Simulation summary

* the reaction SiI3* → SiI2* + I* on Ni-terminated δ-Ni2Si(100) (axes b < a < c) precovered with 13.4 Si per nm², 1.05 nm² cell: rev-vdW-DF2 (remark: this method missed its lab check on clean surfaces' barriers; the surface itself rearranges; the clean surface's value is doubtful) energy of the transition state less that on the clean surface, both relative to the gas 1.76 eV
* gas-phase reaction between MoI4 and SiF2 yielding the insertion product Mo(SiF2I)I3: collision theory for hard spheres 5 Å across (remark: not checked against measurements; no saddle was found, and the real rate may be far lower; may be far slower at low pressure) log10 of an upper bound on the rate constant in cm³ molecule⁻¹ s⁻¹ (100 °C, high-pressure limit) -9.5, log10 of an upper bound on the rate constant in cm³ molecule⁻¹ s⁻¹ (200 °C, high-pressure limit) -9.5, log10 of an upper bound on the rate constant in cm³ molecule⁻¹ s⁻¹ (300 °C, high-pressure limit) -9.5, log10 of an upper bound on the rate constant in cm³ molecule⁻¹ s⁻¹ (400 °C, high-pressure limit) -9.4
* BPSG oxide with atomic ratios B/Si = 3/14 and P/Si = 2/14 (simulation cell Si28B6P4O75), reaction P-O + H2S → P-SH + H-O of one molecule with one P-O bond, for one 1.58 Å P–O bond chosen for a low-energy transition state, attacked P bonded to 4 O, leaving O bonded to 1 P and 1 Si with a bond angle of 131°: r²SCAN+rVV10 (remark: not checked against measurements; the glass is a bond-switching model) energy of the molecule beside the bond before it reacts (relative to the free gas and the empty glass) -0.50 eV
* excess Cr atom in non-crystalline Si3N4, for q = +1, averaged over cells with only the lowest-energy site of each counted: r2SCAN (remark: this method missed its lab check; a learned potential made the glass; the guest binds to a flaw of the glass in some cells) distance from Cr to its nearest atom 2.01 Å